DFT results

* 4H-SiC, S_C defect, 4H polytype, C(h) site, q = +2, no phonon-carrier scattering, defect concentration 1×10²⁰ cm⁻³, directionally averaged: HSE06 (partly with r2SCAN force constants) + T-matrix and Boltzmann transport (remark: the same calculation in r2SCAN missed its lab check on dopants that give free carriers; the defect's scattering is probably a little low) lattice thermal conductivity at 300 K (free paths limited by boundaries to 20 nm) 26.7 W/(m K), lattice thermal conductivity at 300 K (free paths limited by boundaries to 100 nm) 62.6 W/(m K), lattice thermal conductivity at 300 K (free paths limited by boundaries to 1000 nm) 140 W/(m K)